Calculated properties

Task: estimate the optB88-vdW on rev-vdW-DF2 geometries result for an ordered monolayer of the thiol C11H24OS (R-SH → RS* + ½ H2, R = 11-hydroxyundecyl) on clean Ru(0001) (1-molecule cell, 5.29 molecules/nm²) (remark: not checked against measurements; noisy by about 0.05 eV).
Answer: Φ_bare 5.31 eV

Q: What does optB88-vdW on rev-vdW-DF2 geometries give for an ordered monolayer of the phosphonic acid C6H7O3P (R-PO(OH)2 → RPO3H* + ½ H2, R = phenyl) on bare (100) surface of TiN (2-molecule cell, 4.48 molecules/nm²) (remark: not checked against measurements; noisy by about 0.05 eV)?
A: The Φ_bare is 3.18 eV.

Task: estimate the r2SCAN+rVV10 on rev-vdW-DF2 geometries result for an ordered monolayer of the thiol C12H23F3S (R-SH → RS* + ½ H2, R = 12,12,12-trifluorododecyl) on bare Cu(100) (4.51 molecules per nm², 2 per cell) (remark: not checked against measurements).
Answer: Φ_bare 4.65 eV

Q: What does optB88-vdW on rev-vdW-DF2 geometries give for an ordered monolayer of the carboxylic acid C11H5F17O2 (R-COOH → RCOO* + ½ H2, R = 1H,1H,2H,2H-perfluorodecyl) on clean Mo(110) (1-molecule cell, 2.86 molecules/nm²) (remark: not checked against measurements; noisy by about 0.05 eV)?
A: The Φ_bare is 4.84 eV.

Q: What does optB88-vdW on rev-vdW-DF2 geometries give for an ordered monolayer of the phosphonic acid C4H11O3P (R-PO(OH)2 → RPO3H* + ½ H2, R = butyl) on clean Ag(111) (2-molecule cell, 3.97 molecules/nm²) (remark: not checked against measurements; noisy by about 0.05 eV)?
A: The Φ_bare is 4.81 eV.

Q: What does optB88-vdW on rev-vdW-DF2 geometries give for an ordered monolayer of the phosphonic acid C11H25O3P (R-PO(OH)2 → RPO3H* + ½ H2, R = undecyl) on bare W(110) (4.04 molecules per nm², 2 per cell) (remark: not checked against measurements; noisy by about 0.05 eV)?
A: The Φ_bare is 5.07 eV.

Task: estimate the rev-vdW-DF2 result for an ordered monolayer of the thiol C4H10S (R-SH → RS* + ½ H2, R = butyl) on bare Au(111) (3.92 molecules per nm², 2 per cell) (remark: not checked against measurements; without the herringbone reconstruction).
Answer: Φ_bare 5.49 eV

Task: estimate the optB88-vdW on rev-vdW-DF2 geometries result for an ordered monolayer of the phosphonic acid C10H6F17O3P (R-PO(OH)2 → RPO3H* + ½ H2, R = 1H,1H,2H,2H-perfluorodecyl) on clean Ta(110) (1-molecule cell, 2.61 molecules/nm²) (remark: not checked against measurements; noisy by about 0.05 eV).
Answer: Φ_bare 4.99 eV